We ran DFT (r2SCAN) on orthorhombic Pd2RhSc4 (space group #65) and found that its N_3d(E_F) of Sc in states/(eV·Sc atom) is 0.66, its N_4d(E_F) of Rh in states/(eV·Rh atom) is 0.12 and its N_4d(E_F) of Pd in states/(eV·Pd atom) is 0.11.
When monoclinic RaSe2Te (space group #6) is calculated with r²SCAN+rVV10, the N_6d(E_F) of Ra in states/(eV·Ra atom) is 0.009, the N_5s(E_F) of Te in states/(eV·Te atom) is 0.006, the N_5p(E_F) of Te in states/(eV·Te atom) is 0.11 and the N_4p(E_F) of Se in states/(eV·Se atom) is 0.038.
We ran DFT (r2SCAN) on FePd3Pt4 (space group I4/mmm) and found that its N_3d(E_F) of Fe in states/(eV·Fe atom) is 0.29, its N_4d(E_F) of Pd in states/(eV·Pd atom) is 0.59 and its N_5d(E_F) of Pt in states/(eV·Pt atom) is 0.63.
When orthorhombic In3Rh2 (space group #71) is calculated with DFT (r2SCAN), the N_4d(E_F) of Rh in states/(eV·Rh atom) is 0.47, the N_5s(E_F) of In in states/(eV·In atom) is 0.059 and the N_5p(E_F) of In in states/(eV·In atom) is 0.23.
When rhombohedral Bi2SrY (space group #166) is calculated with r²SCAN+rVV10, the N_4d(E_F) of Sr in states/(eV·Sr atom) is 0.31, the N_4d(E_F) of Y in states/(eV·Y atom) is 0.24, the N_6s(E_F) of Bi in states/(eV·Bi atom) is 0.006 and the N_6p(E_F) of Bi in states/(eV·Bi atom) is 0.87.
When orthorhombic PRuW (space group #62) is calculated with DFT (r2SCAN), the N_5d(E_F) of W in states/(eV·W atom) is 1.30, the N_4d(E_F) of Ru in states/(eV·Ru atom) is 0.55 and the N_3p(E_F) of P in states/(eV·P atom) is 0.098.
We ran DFT (r2SCAN) on tetragonal In2MgNiRh4 (space group #123) and found that its N_3d(E_F) of Ni in states/(eV·Ni atom) is 0.76, its N_4d(E_F) of Rh in states/(eV·Rh atom) is 0.30, its N_5s(E_F) of In in states/(eV·In atom) is 0.027 and its N_5p(E_F) of In in states/(eV·In atom) is 0.11.
When monoclinic IrPd2Sc8 (space group #12) is calculated with DFT (r2SCAN), the N_3d(E_F) of Sc in states/(eV·Sc atom) is 0.79, the N_5d(E_F) of Ir in states/(eV·Ir atom) is 0.093 and the N_4d(E_F) of Pd in states/(eV·Pd atom) is 0.12.